Simulation summary

mBEEF gives Sr2Zn3Ga4Sn (P-4m2) an electronic density of states near the Fermi level (within about 0.2 eV) of 0.331 states/eV per atom.
r2SCAN meta-GGA gives AlB2-type HfB2 (P6/mmm, hexagonal) (+3% strain along [0001], no Poisson relaxation) an electronic density of states near the Fermi level (within about 0.2 eV) of 0.098 states/eV per atom, an E(ε) − E(0) of 12.29 meV per atom and a uniaxial stress (tension positive) of 13.19 GPa.
GGA-PBEsol predicts that CaLaGaGe (Amm2, orthorhombic) (keeping the CaLaGaSi lattice) has an electronic density of states near the Fermi level (within about 0.2 eV) of 0.494 states/eV per atom, an average electron speed at the Fermi level of 3.095 10⁵ m/s, a Voigt–Reuss–Hill shear modulus of 35.35 GPa, an E_VRH of 88.79 GPa, a Poisson's ratio νH in the Hill approximation of 0.256 and a polycrystalline longitudinal sound velocity of 4.498 km/s.
vdW-DF3-opt1 gives Ti4AlSn (P-6m2, hexagonal) an electronic density of states near the Fermi level (within about 0.2 eV) of 1.061 states/eV per atom.
HSE06 hybrid DFT predicts that MgLuCu2 (P4/mmm, tetragonal) has an electronic density of states near the Fermi level (within about 0.2 eV) of 0.432 states/eV per atom, an average electron speed at the Fermi level of 6.365 10⁵ m/s and a total-energy difference E − E_Fm-3m of 26.96 meV per atom.
PBEsol+D3 gives ZnTe (P63/mmc, hexagonal) an electronic density of states near the Fermi level (within about 0.2 eV) of 0.273 states/eV per atom, an average electron speed at the Fermi level of 6.163 10⁵ m/s and a total energy with respect to the P63mc structure (form 1) of 222.8 meV per atom.
HSE06 hybrid DFT gives Hf2VC2N (Imm2, orthorhombic) (keeping the Hf2NbC2N lattice) an electronic density of states near the Fermi level (within about 0.2 eV) of 0.325 states/eV per atom.
GGA-PBEsol gives rock-salt HfN (+2.4% strain along [111], no Poisson relaxation) an electronic density of states near the Fermi level (within about 0.2 eV) of 0.309 states/eV per atom, an average electron speed at the Fermi level of 10.53 10⁵ m/s, an E(ε) − E(0) of 8.484 meV per atom and a uniaxial stress (tension positive) of 10.36 GPa.